DFT results

Formula & Case & Theory & Result \\
\hline
layered hexagonal phase of AlN with a scandium cation fraction of 8.33%, constrained to stay flat & -3% biaxial strain relative to the wurtzite phase's (0001) plane, one Al₄₄Sc₄N₄₈ SQS cell & r2SCAN+rVV10 & volume per cation site 18.49 Å³; c/a ratio 1.509; mean in-plane stress (positive if tensile) -58.6 GPa \\
polar o-HfO₂ with 3.12% of the cations replaced by Ca and 1.56% of the O sites left vacant as compensation & (111) epitaxial film, +1% biaxial strain, alloy modeled by one Hf₃₁CaO₆₃ SQS & r2SCAN+rVV10 & volume per cation site 33.67 Å³; mean polar displacement of the anions from their fluorite sites 0.268 Å; mean in-plane stress (positive if tensile) 3.7 GPa \\